Computed values

Mg7Fe2O9 in No. 225 / r2SCAN+U / mean atomic volume: 9.5 Å³ per atom
BiGeTe3 in No. 36 / optB86b-vdW / enthalpy of formation: -0.14 eV atom⁻¹
CaLaBiHfO6 in No. 146 / r²SCAN / bulk modulus B0: 116 GPa
SrPb2Bi in No. 123, (1 1 1) surface / r2SCAN+rVV10 / electron work function: 3.42 eV
Cd4Zn12S15 in No. 217 / r2SCAN+rVV10 / ρ_calc: 4.55 g/cc / energy relative to the most stable decomposition products: 22 meV atom⁻¹ / atomisation energy per atom: 3.20 eV atom⁻¹
CoPtP in No. 129, (1 0 1) surface, spin-restricted / r²SCAN / surface energy σ: 1.36 J m-2
NaCaCuSiC6 in No. 156, (0001) surface / r²SCAN (remark: on the Na side of (0001), nearest to Na and Si) / dissociative adsorption barrier of gas-phase H2 (r2SCAN): 0.66 eV / r2SCAN TS energy for H2 dissociation relative to the gas-phase molecule and clean surface: 0.66 eV / H2 dissociated-state energy with the fragments next to each other (r2SCAN meta-GGA): 0.59 eV
Sn4SbTe2 in R3m / r²SCAN / ρ_calc: 6.16 g/cc / energy relative to the most stable decomposition products: 38 meV atom⁻¹ / atomisation energy per atom: 2.99 eV atom⁻¹ / N(EF): 0.35 per eV per atom